Calculated properties

With r²SCAN + harmonic transition-state theory, we obtain for a near-interface Si dangling bond with one Ge and two Si back-bonds at SiO₂-covered Si₀.₇₅Ge₀.₂₅(110) strained to Si (0.8 Å into the Si0.75Ge0.25 from interface 2, total charge 0, reaction: Si• + HF → Si-F + H) (remark: one path at one site in one model; the released atom ends up bonded, not free; only H's modes are counted; no tunnelling; not checked against measurements) a forward H/D kinetic isotope effect at 125 °C of 6.5, a forward H/D kinetic isotope effect at 400 °C of 3.0, a k_H/k_D for the reverse reaction at 125 °C of 2.2 and a k_H/k_D for the reverse reaction at 400 °C of 1.7.
With DFT (r2SCAN), we obtain for α-Ga2O3 (R-3c) with Cl on 1.04% of the O sites (6.5×10²⁰ cm⁻³) (periodic array of neutral dopants, at the undoped r2SCAN lattice, no spin-orbit coupling) (remark: the same calculation in HSE06 missed its lab check) a theoretical band gap change of the undoped host at the same electron concentration in a jellium background of -0.009 eV, a m*_opt (undoped host + jellium, same electron concentration) of 0.373 m0 and an unscreened plasma energy E_p of the undoped host with an equal conduction-electron density on a uniform positive background of 1.55 eV.
With DFT (r2SCAN), we obtain for the complex formed by a N antisite on the B site and Al at the B position in h-boron nitride in P6₃/mmc, no. 194 (at the measured lattice, charge 0) (remark: such values missed their lab check) a N 1s E_B(defective) − E_B(pristine) in the initial-state picture for an atom 0.8 Å from the defect centre of 0.07 eV, a N 1s E_B(defective) − E_B(pristine) in the initial-state picture for an atom 1.4 Å from the defect centre of 3.57 eV, a N 1s E_B(defective) − E_B(pristine) in the initial-state picture for an atom 1.9 Å from the defect centre of 1.23 eV, a N 1s E_B(defective) − E_B(pristine) in the initial-state picture for an atom 2.1 Å from the defect centre of -1.26 eV, a N 1s E_B(defective) − E_B(pristine) in the initial-state picture for an atom 2.6 Å from the defect centre of 1.10 eV and a N 1s E_B(defective) − E_B(pristine) in the initial-state picture for an atom 2.8 Å from the defect centre of -1.22 eV.
With harmonic transition-state theory on RPBE//rev-vdW-DF2, we obtain for the reaction Al(C2H5)3* → Al(C2H5)2* + C2H5* on Al-terminated γ-TiAl(110) precovered with 6.6 I per nm² (1.37 nm² cell) (remark: the surface itself rearranges; may include a further rebuilding of the surface; only an estimate, as no saddle converged; may be too fast, as any rise to the separated fragments isn't counted) a log₁₀ of the reaction probability per gas-surface collision at 300 °C, without blocking by the layer of -29.6.
With PBEsol on r²SCAN+rVV10 geometries, we obtain for perovskite-phase BaZrO₃ with 1 gallium and 1 niobium co-substituted for zirconium in every 8 formula units (lowest arrangement found, stress-free, space group C2/m, pseudocubic axes a ≤ b ≤ c) (remark: not checked against measurements; its symmetry isn't settled) an a-axis Born effective charge averaged over the Nb atoms of 7.36 e, an average Nb Born charge Z* parallel to b of 7.36 e, a site-averaged BEC of Nb along c of 6.64 e, an a-axis Born effective charge averaged over the Ga atoms of 3.94 e, an average Ga Born charge Z* parallel to b of 3.94 e and a site-averaged BEC of Ga along c of 4.32 e.
Calculations on an O atom (bonded to 3 In and 1 Zn at 1.94 to 2.43 Å) in amorphous In-Ga-Zn oxide (In:Ga:Zn = 4:1:1) (defect-free, quenched sample 6) with LAK on r²SCAN geometries (remark: such values missed their lab check; a learned potential made the glass) yield a C_Q(¹⁷O) of 4.85 MHz.
With r²SCAN-D4/SMD//B3LYP-D4, we obtain for the oxidation of the SiGe model compound Ge(GeH₃)(SiH₃)₂–H at the Ge–H bond with HO₂⁻ in aqueous solution (3 further explicit waters, etchant at 1 mol/L, one-step oxidation) (remark: this method missed its lab check; the change with temperature is unreliable; ωB97M-V's barriers for Ge and SiGe are far above those from measured etch rates) a log10 k (Eyring, per bond, k in s⁻¹, 80 °C, 1 M etchant) of 0.5.
With HISS + one-dimensional multiphonon theory with HSE06 coupling, we obtain for Sb at the La position in hexagonal lanthanum(III) oxide in P3̄m1, no. 164 (net spin 0 μB at charge +2 and 1 μB at charge +1, in a metastable form at charge +2) (remark: one charge is never the lowest (negative U); from an extrapolated curve; other routes probably dominate; such values missed their lab check badly, and real capture can be far faster) an electron capture cross section by direct multiphonon emission at 300 K for the defect in charge state +2 of 9.9e-19 cm².
With r²SCAN molecular dynamics, we obtain for one impact of a neutral 25 eV Ne atom on bare (110) face of W (incident along the normal, aimed at a point 0.1 Å from the highest W atom, on a line that passes 0.10 Å from W at the top and 1.48 Å from W 2.1 Å below the top, slab at 0 K, depths below the host's highest atom, negative above it) (remark: one trajectory, not a mean) a kinetic energy of the impinging particle at a simulation time of 0.8 fs of 25.02 eV, a kinetic energy of the impinging particle at a simulation time of 5 fs of 25.01 eV, a kinetic energy of the impinging particle at a simulation time of 9.3 fs of 24.78 eV, a kinetic energy of the impinging particle at a simulation time of 13.5 fs of 22.58 eV, a kinetic energy of the impinging particle at a simulation time of 19.1 fs of 0.10 eV and a kinetic energy of the impinging particle at a simulation time of 21.7 fs of 8.85 eV.
With HSE06 on r²SCAN geometries, we obtain for an O atom (bonded to 1 In, 1 Ga and 2 Zn; 3.32 Å from the defect) at interstitial H (charge -1; as a hydroxyl; nearest metals Ga at 2.3 Å, Ga at 2.5 Å, Ga at 2.6 Å, Zn at 2.6 Å and In at 2.6 Å) in amorphous oxide with a metal composition of In:Ga:Zn = 2:1:2 (remark: such values missed their lab check; a learned potential made the glass; metals trap two of the electrons, and in HSE06 such forms are almost never as stable as charge +1; includes a lasting rearrangement of the glass) a C_Q(¹⁷O) of 2.49 MHz.
With LAK on r²SCAN geometries, we obtain for an In atom (bonded to 5 O; to 4 O without the defect; 1.99 Å from the defect) at an O vacancy (charge +2; the missing O was bonded to 1 In and 2 Ga; nearest metals Ga at 1.9 Å, In at 2.0 Å, Ga at 2.2 Å, In at 2.9 Å and Ga at 3.6 Å) in amorphous In-Ga-Zn oxide (In:Ga:Zn = 2:3:1) (remark: such values missed their lab check, which had only other elements; a learned potential made the glass; includes a lasting rearrangement of the glass; the sign means little, as η is near 1) a ¹¹⁵In quadrupolar coupling constant C_Q of 200 MHz.
With DFT (r2SCAN), we obtain for an O atom (bonded to 1 Ga and 2 Zn; 2.86 Å from the defect) at an O vacancy holding one H (charge +1; as H on metal; the missing O was bonded to 2 In and 2 Zn; nearest metals Zn at 2.0 Å, In at 2.1 Å, In at 2.4 Å, Zn at 2.5 Å and Zn at 3.5 Å) in amorphous oxide with a metal composition of In:Ga:Zn = 2:1:3 (remark: not checked against measurements; a learned potential made the glass; without the cell's charged background, about 0.2 eV higher per unit of positive charge; with the core hole its sign may differ) an initial-state O 1s core-level shift (CLS) from the mean O binding energy in the defect-free film of 0.48 eV and an O 1s BE shift (initial state only, same atom, defective minus pristine) of 0.09 eV.
With r²SCAN-D4//ωB97X-D3(BJ), we obtain for the insertion reaction NbF₅ + SiHCl → Nb(SiHClF)F₄ in the gas phase (remark: the same calculation in ωB97M-V missed its lab check on transition metals' reaction enthalpies) an enthalpy of reaction at 298 K of -171.3 kJ/mol.
With HSE06 ΔSCF, we obtain for an O atom (bonded to 1 S at 1.62 Å and 2 Al at 1.81 to 1.95 Å; bonded to the added S; 3.8 Å into the amorphous Al2O3 from the interface) at an O vacancy with added S (charge +4; 5.3 Å into the amorphous Al2O3 from the interface) in a stack of amorphous Al₂O₃ film on amorphous InGaZnO₄ (remark: atoms' shifts narrowly missed their lab check; one small model of the interface; includes a wider rearrangement of the stack; atoms move off their sites) an O 1s chemical shift from the average binding energy in the bulk-like region of the amorphous Al₂O₃ in the absence of the defect of 3.55 eV.
Calculations on an O atom (bonded to 3 In; 3.98 Å from the defect) at an O vacancy holding one H (charge +1; as H on metal; the missing O was bonded to 3 In and 1 Zn; nearest metals In at 2.2 Å, In at 2.3 Å, Zn at 2.7 Å, In at 2.7 Å and Zn at 3.6 Å) in amorphous oxide with a metal composition of In:Ga:Zn = 10:1:1 with DFT (r2SCAN) (remark: not checked against measurements; a learned potential made the glass; without the cell's charged background, about 0.2 eV higher per unit of positive charge; with the core hole its sign may differ) yield an initial-state O 1s core-level shift (CLS) from the mean O binding energy in the defect-free film of -0.04 eV and an O 1s BE shift (initial state only, same atom, defective minus pristine) of 0.00 eV.
Calculations on a substitutional Y dopant in cubic gold (Au) in Fm3̄m, no. 225 with RPBE on r²SCAN geometries (remark: not checked against measurements) yield a heat of solution of Y from bulk yttrium of -2.43 eV.